Computed values

H₂* dissociation to 2 H* on Rh(111) pre-covered with 11.9 O atoms/nm², simulation cell of 1.01 nm² in the surface plane
functional: harmonic transition-state theory on r²SCAN+rVV10//rev-vdW-DF2
remark: the same calculation in rev-vdW-DF2 missed its lab check on clean surfaces' barriers; the slab's lower magnetic state isn't used
log10(kf/s⁻¹) at 200 °C: 11.7
log10(kf/s⁻¹) at 300 °C: 11.9
log10(kf/s⁻¹) at 400 °C: 12.0
log10 kb (s⁻¹ per site, unit coverages) at 300 °C: 10.8
base-10 logarithm of the reaction probability per incident gas molecule at 300 °C, if not blocked by the layer: -0.5

one N atom replacing one O atom in amorphous In-Ga-Zn oxide (In:Ga:Zn atomic ratio 2:3:1), in place of an O atom that was bonded to Ga at 1.83 and 1.87 Å and In at 2.16 Å, Fermi level at the bottom of the conduction band, with 1/2 N₂ and 1/2 O₂ as references
functional: DFT-r2SCAN
remark: a learned potential made the glass; not checked against measurements, and a related check on crystals missed; a single hole may be bound too weakly; one site in one model
formation energy in charge state 0: 4.81 eV